First-principles data

* CaRu<sub>2</sub>Si<sub>2</sub> (space group Fddd, No. 70): r²SCAN average Bader volume of Ca 14.1 Å^3, average Bader volume of Ru 23.6 Å^3, average Bader volume of Si 15.2 Å^3
* Mg<sub>3</sub>Rh<sub>2</sub>Sn<sub>2</sub> (space group R-3m, No. 166): r²SCAN average Bader volume of Mg 6.4 Å^3, average Bader volume of Rh 29.5 Å^3, average Bader volume of Sn 25.7 Å^3
* Mg<sub>4</sub>SnSb (space group P4/mmm, No. 123): r²SCAN average Bader volume of Mg 8.8 Å^3, average Bader volume of Sn 62.3 Å^3, average Bader volume of Sb 59.6 Å^3
* C<sub>17</sub>H<sub>14</sub>BrNO<sub>4</sub> (space group P-1, No. 2): r2SCAN+rVV10 average Bader volume of C 9.5 Å^3, average Bader volume of H 5.8 Å^3, average Bader volume of O 15.0 Å^3, average Bader volume of N 14.0 Å^3, average Bader volume of Br 36.5 Å^3
* TlSr<sub>2</sub>SbO<sub>6</sub> (space group P2<sub>1</sub>/c, No. 14): r²SCAN average Bader volume of Tl 15.1 Å^3, average Bader volume of Sr 16.3 Å^3, average Bader volume of Sb 8.9 Å^3, average Bader volume of O 13.9 Å^3
* Sr<sub>6</sub>MgAg (space group I4/mmm, No. 139): r²SCAN average Bader volume of Sr 41.3 Å^3, average Bader volume of Mg 56.1 Å^3, average Bader volume of Ag 51.5 Å^3
* Ti<sub>3</sub>ZnC (space group Pm-3m, No. 221): r²SCAN average Bader volume of Ti 11.2 Å^3, average Bader volume of Zn 23.8 Å^3, average Bader volume of C 13.9 Å^3
* Ta<sub>6</sub>W<sub>5</sub>Ge (space group Immm, No. 71): r²SCAN average Bader volume of Ta 14.8 Å^3, average Bader volume of W 19.0 Å^3, average Bader volume of Ge 17.8 Å^3